Simulation summary

| formula | system | theory | remark | ΔE_ads (negative for stable adsorption) [eV] |
|---|---|---|---|---|
| HI adsorbed on the O-precovered Al-terminated θ-CuAl2(001) surface (13.7 O atoms/nm²) | 1.46 nm² cell | optB88-vdW//rev-vdW-DF2 | the same calculation in rev-vdW-DF2 missed its lab check on clean surfaces; the surface itself rearranges; the layer rearranges into a lower form than its reference; an adsorbed state may be short-lived; the layer has a lower arrangement that the search missed; may include a further rebuilding of the surface | 0.15 |